* Au2InGa (P63/mmc): r2SCAN meta-GGA modulus of elasticity in shear 8 GPa, E 24 GPa
* KLuO8S2 (R-3): r2SCAN meta-GGA modulus of elasticity in shear 19.4 GPa, E 44 GPa
* manganite (HMnO2): r2SCAN meta-GGA modulus of elasticity in shear 70 GPa, E 173 GPa
* Al2BrCl6Li (Cc): r2SCAN+rVV10 modulus of elasticity in shear 3 GPa, E 8 GPa
* VWC2 (R-3m): r2SCAN meta-GGA modulus of elasticity in shear 214 GPa, E 533 GPa
* CoLaNiP2 (I-4m2): r2SCAN meta-GGA modulus of elasticity in shear 64 GPa, E 163 GPa
* BBa2O6Ta (P2_1/m): r2SCAN meta-GGA modulus of elasticity in shear 30 GPa, E 81 GPa
* InRh2Y2 (P4/mbm): DFT (PBE) modulus of elasticity in shear 31.9 GPa, E 86 GPa
* NaUF6 (R-3): r2SCAN+rVV10 modulus of elasticity in shear 11 GPa, E 27 GPa
* Zn4(ClO4)(NO3)7 (P3): r2SCAN+rVV10 modulus of elasticity in shear 8.8 GPa, E 22.1 GPa
* Cs2HgF4 (I4/mmm): r2SCAN+rVV10 modulus of elasticity in shear 11 GPa, E 31 GPa
* CoNiSi2W2 (P2_1/m): r2SCAN meta-GGA modulus of elasticity in shear 173 GPa, E 435 GPa